First-principles data

Sc$_{2}$RuIn (No. 123), at a pressure of 1.5 GPa
functional: r2SCAN
remark: without LO-TO splitting
highest-frequency Γ mode without LO–TO splitting: 303 cm⁻¹

MgScNi$_{4}$ (No. 216)
functional: HSE06
atomic volume: 13 A^3/atom

FeSi2 (I4/mcm)
functional: BLYP+SOC
remark: not the ground state
N(E) within ~0.2 eV of E$_{F}$: 0.430 states/eV per atom
max. atomic spin moment m$_{s}$: 0.983 Bohr magnetons
magnitude of the largest atomic orbital magnetic moment: 0.013 Bohr magnetons

CaMgLaGa (No. 216)
functional: PET-OMat-S (machine-learned potential)
VRH shear modulus G: 20.51 GPa
E$_{Hill}$: 51.63 GPa
elastic stiffness coefficient c$_{11}$: 50.29 GPa
elastic stiffness coefficient c$_{12}$: 28.31 GPa
elastic stiffness coefficient c$_{44}$: 31.12 GPa
ν$_{VRH}$: 0.259